We ran r2SCAN+rVV10 on orthorhombic BiBaS2F in Aem2 and found that its ρ is 5.73 g/cm³, its decomposition energy (negative if stable) is 18 meV atom⁻¹ and its cohesive energy of the solid is 4.37 eV atom⁻¹. When rhombohedral Ba2Sb2Te3 in R-3m is calculated with r2SCAN+rVV10, the ρ is 4.95 g/cm³, the decomposition energy (negative if stable) is 127 meV atom⁻¹, the cohesive energy of the solid is 3.60 eV atom⁻¹ and the density of states at the Fermi level is 0.01 per eV per atom. We ran r²SCAN on orthorhombic RbLiN2O6 in P212121 and found that its ρ is 2.54 g/cm³ and its cohesive energy of the solid is 3.92 eV atom⁻¹. We ran r²SCAN on trigonal VZrGe2 in P-3m1 and found that its ρ is 6.36 g/cm³, its decomposition energy (negative if stable) is 321 meV atom⁻¹, its cohesive energy of the solid is 4.87 eV atom⁻¹ and its density of states at the Fermi level is 0.45 per eV per atom. When triclinic MoSnHfTe6 in P1 is calculated with r2SCAN+rVV10, the ρ is 7.07 g/cm³, the decomposition energy (negative if stable) is 53 meV atom⁻¹, the cohesive energy of the solid is 3.91 eV atom⁻¹ and the density of states at the Fermi level is 0.21 per eV per atom. When triclinic HfCu2O3 in P-1 is calculated with r²SCAN, the ρ is 8.16 g/cm³, the decomposition energy (negative if stable) is 98 meV atom⁻¹ and the cohesive energy of the solid is 5.84 eV atom⁻¹. We ran r²SCAN on monoclinic Ir5BaB3 in C2 and found that its ρ is 13.67 g/cm³, its decomposition energy (negative if stable) is 15 meV atom⁻¹, its cohesive energy of the solid is 6.64 eV atom⁻¹ and its density of states at the Fermi level is 0.32 per eV per atom. We ran r2SCAN+rVV10 on Mn3N4 in P-3m1 and found that its ρ is 4.94 g/cm³, its decomposition energy (negative if stable) is 267 meV atom⁻¹, its cohesive energy of the solid is 4.53 eV atom⁻¹ and its density of states at the Fermi level is 0.33 per eV per atom. We ran r2SCAN+rVV10 on Nb4P3N in R-3m and found that its ρ is 6.75 g/cm³, its decomposition energy (negative if stable) is 182 meV atom⁻¹, its cohesive energy of the solid is 6.33 eV atom⁻¹ and its density of states at the Fermi level is 0.32 per eV per atom. When AgAuO2H2 in P1 is calculated with r2SCAN+rVV10, the ρ is 8.15 g/cm³, the decomposition energy (negative if stable) is 36 meV atom⁻¹, the cohesive energy of the solid is 3.48 eV atom⁻¹ and the density of states at the Fermi level is 0.05 per eV per atom. When La2FeCrO6 in P21/c is calculated with r2SCAN+U, the ρ is 6.66 g/cm³ and the decomposition energy (negative if stable) is 4 meV atom⁻¹. We ran r2SCAN+rVV10 on triclinic VMn2Te5 in P1 and found that its ρ is 6.48 g/cm³, its decomposition energy (negative if stable) is 24 meV atom⁻¹, its cohesive energy of the solid is 3.52 eV atom⁻¹ and its density of states at the Fermi level is 0.43 per eV per atom.